DFT results

Calculations on a (100)-oriented PdZn8 surface (space group I4/mmm) (film thickness 8.1 Å) with HSE06 hybrid DFT yield a work function of 3.8 eV.
With HSE12, we obtain for Sn2V (space group P6_222) a magnetic moment of 0.5 μB per atom.
With r2SCAN meta-GGA, we obtain for a neutral S monovacancy in AsSU (space group P4/nmm) (cell size N_atoms = 24) a density of states within about 0.4 eV of the Fermi level of 0.742 states/eV per atom, a spin polarisation near the Fermi level of 71.78 %, a net spin moment of the cell of 22.99 μB and a largest spin moment on one atom of 2.471 μB.
Calculations on a neutral B monovacancy in As4BGa4Sb (space group R3m) (relative to the pure elements, supercell of 40 atoms) with DFT-LDA (remark: doubtful: it includes the strain energy of another functional's geometry) yield a formation energy of -0.3 eV.
Calculations on substitutional Sr on the Y site (14-fold site) in InPd4Y5 (space group P4/mmm) (sublattice concentration 1/20) with HSE06 hybrid DFT (remark: doubtful) yield a substitution energy of 0.7 eV.
Calculations on a (100) thin film of Co2N (thickness ≈ 8 Å, Ir substituted for the outermost Co) with vdW-DF3-opt2 yield a work function of 5.5 eV.
With HSE06 hybrid DFT, we obtain for Co substituting for Ir (4-fold site) in Mg2Ir5AlB2 (space group P4/mbm) (1 in 20) (remark: doubtful: it includes the strain energy of another functional's geometry) a substitution energy of 1.0 eV.
Calculations on CdMg2S4Zn (space group Cm) with DFT (PBEsol) yield a bulk modulus of 63 GPa.
Calculations on Fe4P2O11 (space group P-1) with r2SCAN meta-GGA (remark: not the ground state) yield a magnetic moment of 1.2 μB per atom.
With optPBE-vdW, we obtain for a (001)-oriented AuNi surface (space group P4/nmm) (film thickness 6.9 Å) a magnetic moment of 0.3 μB per atom.
Calculations on a neutral Sb antisite on the Au site in AuNi3Sb8 (space group R-3) (relative to the pure elements, supercell of 48 atoms) with r2SCAN meta-GGA yield a formation energy of 0.8 eV.
Calculations on the (10-11) surface of MgSnP (space group R-3m) (7.6 Å film) with HSE06 hybrid DFT yield a density of states within about 0.2 eV of the Fermi level of 0.331 states/eV per atom.
Calculations on the (010) surface of Ba3Zn4Ge2 (space group C2/m) (6.6 Å film) with DFT (PBEsol) yield a work function of 3.1 eV.
With DFT-LDA, we obtain for MoO8W2 (space group Amm2) a density of states within about 0.4 eV of the Fermi level of 0.306 states/eV per atom.
Calculations on the (10-10) surface of TiCoAl (space group P-62m) (8.0 Å film) with r2SCAN meta-GGA yield a computed band gap of 0.0 eV.
Calculations on In3Ni (space group P4_2/mnm) with DFT-LDA (remark: doubtful: it includes the strain energy of another functional's geometry) yield a formation energy of 0.0 eV per atom.